Computed values

PBE+D3(BJ) gives a neutral S-on-Mo antisite (next to 3 S and 3 Se) in Mo2SSe3 in P3m1 (24-atom cell, from the pure elements) a ΔEf of 5.6 eV.
DFT (PBEsol) gives Pt2Mo-type MoNi2 in Immm a volume per atom of 12 Å³ per atom.
DFT (PBE) gives Zr2CoNiIn in Cmmm a volume per atom of 17 Å³ per atom.
hybrid DFT (HSE06) gives In substituting for Zn in ZnSiN2 in P3m1 (1 in 9) a theoretical largest energy gap near the Fermi level of 1.608 eV and a theoretical E_LUMO − E_HOMO of 0.000 eV.
revPBE+D3(BJ) gives cubic Si3As4 in P-43m a bulk modulus B of 68 GPa.
DFT (PBE) gives cubic ordered Cd0.75Hg0.25Se in P-43m a Voigt–Reuss–Hill shear modulus of 14.18 GPa, a polycrystalline Young's modulus (Hill) of 38.44 GPa, an energy of mixing ΔE_mix (reference states: HgSe and CdSe, both in space group F-43m) of 3.564 meV per atom, a Voigt-Reuss-Hill Poisson ratio ν_VRH of 0.355, a polycrystalline longitudinal sound velocity of 3.272 km s⁻¹ and a transverse elastic wave velocity in the polycrystal of 1.551 km s⁻¹.
DFT (PBEsol) predicts that monoclinic Cd7ZnS4Se3Te in Pm has a theoretical VBM–CBM gap of 0.5 eV.
r2SCAN+rVV10 gives an atomically thin sheet of 2H-WSSe (1 layer) (remark: doubtful) a CBM depth below vacuum of 3.3 eV.
DFT (PBEsol) gives C(N) (site 2 of 2) in β-silicon nitride in P63/m (6.25% C) a net spin magnetisation per cell of 1 μB and a maximum local spin moment of 0.343 μB.
DFT (PBE) predicts that monoclinic ordered W0.5Mo0.5S2 in C2/m (remark: doubtful: it includes the strain energy of another functional's geometry) has a ΔHf of -0.9 eV atom⁻¹.
In experiments on InN (P63mc), the electron affinity is 5.7 eV. MS2 predicts that the (110) surface of InN in F-43m (10.6 Å film) has a CBM depth below vacuum of 4.8 eV.
DFT (PBE) predicts that V(As)⁰ (next to 3 Al and 1 Ga) in trigonal Al2GaPAs2 in P3m1 (under +1.5% of biaxial strain in the (0001) plane (on the ordered crystal's own axes), 24-atom cell, from the pure elements) has a ΔEf of 3.7 eV.